Q: What does GGA-PBEsol give for ordered MoTiSi1.5Ge0.5 [Pm] (+0.5% biaxial strain parallel to (001))?
A: The volume is 14.9 Å³ per atom.

Task: estimate the MACE-MPA-0 (machine-learned potential) result for lithium bismuthate [R-3c].
Answer: lowest zone-center optical phonon frequency (negative if imaginary) -132.2 cm^-1